[DFT (r2SCAN)] lanthanum aluminum silicide La2AlSi [P2_1/m, no. 11]: V/N = 27.8 Å3/atom